DFT results

AgNiSn (space group P42/mmc) by DFT (PBEsol) => K0 111 GPa